Simulation summary

Compound; System; Method; Remark; Result
(2×1)-reconstructed Si0.5Ge0.5(100) surface with each dimer atom terminated by one fluorine atom; etch step F2(g) → F (on a further Si and a further Ge) + F (on a further Si), with the surface's Si-Ge parted (the first reaction of F2 near the Si-Ge dimer bond of (*GeF)(*Si)2SiF), near the site: one Ge that starts bonded to F at 1.75, Si at 2.40, Si at 2.47 and Ge at 2.44 Å, 1.22 nm² cell; HSE06-D3(BJ)//r²SCAN+rVV10; "its k-points omit Γ, so the gap may be too wide; one random arrangement of the alloy"; "calculated E_gap (thin slab, incl. surface states, before reaction) 1.82 eV; energy of the highest occupied state of the initial slab, referenced to vacuum -7.38 eV; lowest unoccupied level of the slab relative to the vacuum level before reaction -5.55 eV; calculated band gap of the thin slab at the transition state, including surface states 1.30 eV; calculated HOMO–LUMO gap of the thin slab with the reaction products adsorbed, including surface states 1.77 eV"
Si(111):Br (1 Br per top Si); etch step (*Si)3SiBr + HF(g) → (*Si)2SiBrF + *SiH (HF breaking the Si-Si back bond), 1.15 nm² cell; HSE06-D3(BJ)//r²SCAN+rVV10; its k-points omit Γ, so the gap may be too wide; "calculated E_gap (thin slab, incl. surface states, before reaction) 1.71 eV; energy of the highest occupied state of the initial slab, referenced to vacuum -6.01 eV; lowest unoccupied level of the slab relative to the vacuum level before reaction -4.29 eV"
GaN(10-10) surface passivated with one fluorine atom on every top-layer gallium and one hydrogen atom on every top-layer nitrogen; etch step *GaF + *NH + HF(g) + HF(g) → *GaF-F + *NH-H + HF(g) (HF splitting its H-F bond over GaF and NH, with a second HF as the proton's relay), 0.99 nm² cell; HSE06-D3(BJ)//r²SCAN+rVV10; -; "calculated E_gap (thin slab, incl. surface states, before reaction) 3.85 eV; energy of the highest occupied state of the initial slab, referenced to vacuum -8.71 eV; lowest unoccupied level of the slab relative to the vacuum level before reaction -4.86 eV; calculated thin-slab E_gap incl. surface states after reaction and desorption of any volatile product 3.79 eV; E_HOMO of the reacted slab (E_vac = 0, any gas product removed) -8.88 eV; lowest unoccupied energy level of the slab relative to vacuum after the reaction step and removal of any gaseous product -5.09 eV"
In0.5Ga0.5As(110) (clean surface); "etch step *AsH + HF(g) → F (on 1 Ga) + *AsH-H (HF splitting its H-F bond; once the site has reacted with 1 HF), 1.46 nm² cell"; HSE06-D3(BJ)//r²SCAN+rVV10; "its k-points omit Γ, so the gap may be too wide; the alloy is an ordered stand-in"; "calculated E_gap (thin slab, incl. surface states, before reaction) 2.01 eV; energy of the highest occupied state of the initial slab, referenced to vacuum -5.75 eV; lowest unoccupied level of the slab relative to the vacuum level before reaction -3.74 eV; calculated HOMO–LUMO gap of the thin slab with the reaction products adsorbed, including surface states 2.01 eV"
bare β-Ga2O3(010); "etch step *OH + *OH → *O + H2O(g) (H2O forming from OH and a neighbouring OH; once the site has reacted with 2 HF), 1.37 nm² cell"; HSE06-D3(BJ)//r²SCAN+rVV10; the surface is metastable, as it has a lower form; "calculated thin-slab E_gap incl. surface states after reaction and desorption of any volatile product 2.99 eV; E_HOMO of the reacted slab (E_vac = 0, any gas product removed) -7.81 eV; lowest unoccupied energy level of the slab relative to vacuum after the reaction step and removal of any gaseous product -4.82 eV"
Ge(111):H (1 H per top Ge); "etch step (*Ge)2GeF2 + HCl(g) → (*Ge)GeClF2 + *GeH (HCl breaking the Ge-Ge back bond; once the site has reacted with 1 HF), 1.25 nm² cell"; HSE06-D3(BJ)//r²SCAN+rVV10; its k-points omit Γ, so the gap may be too wide; "calculated E_gap (thin slab, incl. surface states, before reaction) 1.89 eV; energy of the highest occupied state of the initial slab, referenced to vacuum -5.38 eV; lowest unoccupied level of the slab relative to the vacuum level before reaction -3.49 eV; calculated band gap of the thin slab at the transition state, including surface states 1.47 eV; calculated HOMO–LUMO gap of the thin slab with the reaction products adsorbed, including surface states 1.79 eV"
α-cristobalite SiO2(101) with 4.9 single silanols per nm²; "reaction Ge-O-H* + ZnEt2 → Ge-O-ZnEt* + C2H6 (next cycle's ligand exchange; following O-H* + GeCl4 → O-GeCl3* + HCl and then O-GeCl3* + H2O → O-GeCl2(OH)* + HCl and then O-GeCl2(OH)* + H2O → O-GeCl(OH)2* + HCl and then O-GeCl(OH)2* + H2O → O-Ge(OH)3* + HCl; the grafted Ge is bonded to one O of the surface), 1.63 nm² cell"; HSE06-D3(BJ)//r²SCAN+rVV10; other bonds change too; "calculated energy gap of the reacted thin slab including surface states once any gaseous product has left 5.41 eV; post-reaction HOMO level of the slab relative to E_vac (any gaseous by-product removed) -7.09 eV; slab LUMO energy relative to vacuum after the reaction step (any gaseous product removed) -1.68 eV"
monoclinic ZrO2(-111) bearing 4.5 bridging OH per nm² (hydroxylated); reaction O-H* + Zr(MeCp)2Me(OMe) → O-Zr(MeCp)2(OMe)* + CH4 (first ligand exchange), 1.33 nm² cell; r²SCAN+rVV10; -; calculated energy gap of the reacted thin slab including surface states once any gaseous product has left 3.54 eV
amorphous Si3N4 with 4.3 NH2 and 4.3 NH per nm²; etch step (*N)2(*NH)Si(OH) + H2O(g) → (*N)2Si(OH)2···*NH2 (H2O adding across the Si-N back bond (to *NH), with a neighbouring group of the surface as the proton's relay), at the Si that starts bonded to O at 1.64, N at 1.71, N at 1.79 and N at 1.86 Å, 1.16 nm² cell; HSE06-D3(BJ)//r²SCAN+rVV10; "one patch of a glass that a learned potential made; one site of one small amorphous model; the surface is metastable, as it has a lower form"; "calculated E_gap (thin slab, incl. surface states, before reaction) 4.48 eV; energy of the highest occupied state of the initial slab, referenced to vacuum -5.35 eV; lowest unoccupied level of the slab relative to the vacuum level before reaction -0.87 eV"
amorphous Si2N2O with 1.7 × 10¹⁴ NH2/cm², 3.4 × 10¹⁴ OH/cm² and 3.4 × 10¹⁴ NH/cm²; etch step (*N)(*O)2SiF + HF(g) + NH3(g) → (*N)(*O)SiF2 + *OH + NH3(g) (HF breaking the Si-O back bond, with NH3 as the proton's relay), at the Si that starts bonded to F at 1.59, O at 1.62, O at 1.62 and N at 1.70 Å, whose 1.62 Å bond breaks, 1.18 nm² cell; HSE06-D3(BJ)//r²SCAN+rVV10; "one patch of a glass that a learned potential made; one site of one small amorphous model; the saddle covers only a later part of the step; the surface is metastable, as it has a lower form"; calculated band gap of the thin slab at the transition state, including surface states 5.30 eV
hydroxylated HfO2(-111) of the monoclinic phase, with 2.3 terminal and 2.3 bridging OH groups per nm²; reaction O-H* + GaMe3 → O-GaMe2* + CH4 (first ligand exchange), 1.31 nm² cell; HSE06-D3(BJ)//r²SCAN+rVV10; -; "calculated energy gap of the unreacted thin slab including surface states 5.93 eV; energy of the slab's highest occupied state with respect to vacuum prior to reaction -7.75 eV; slab LUMO energy relative to vacuum before the reaction step -1.82 eV"
bare AlN(10-10); "etch step *Al + *NH2 + HF(g) → *Al-F + NH3(g) (HF turning NH2 into NH3; once the site has reacted with 2 HF), 0.93 nm² cell"; HSE06-D3(BJ)//r²SCAN+rVV10; -; "calculated E_gap (thin slab, incl. surface states, before reaction) 3.98 eV; energy of the highest occupied state of the initial slab, referenced to vacuum -7.23 eV; lowest unoccupied level of the slab relative to the vacuum level before reaction -3.25 eV; calculated thin-slab E_gap incl. surface states after reaction and desorption of any volatile product 3.99 eV; E_HOMO of the reacted slab (E_vac = 0, any gas product removed) -7.62 eV; lowest unoccupied energy level of the slab relative to vacuum after the reaction step and removal of any gaseous product -3.63 eV"
pristine GaP(110); "reaction Sb(CH3)3(g) → Sb(CH3)2* + CH3* (dissociative adsorption; Sb(CH3)2 goes to the P atom and CH3 to the Ga atom) at two bonded surface atoms (bare Ga and bare P), 1.25 nm² cell"; HSE06-D3(BJ)//r²SCAN+rVV10; its k-points omit Γ, so the gap may be too wide; "calculated energy gap of the unreacted thin slab including surface states 2.34 eV; energy of the slab's highest occupied state with respect to vacuum prior to reaction -6.03 eV; slab LUMO energy relative to vacuum before the reaction step -3.69 eV; calculated thin-slab band gap including surface states at the transition state 1.83 eV; calculated HOMO–LUMO gap of the thin slab with adsorbed reaction products (including surface states) 2.35 eV"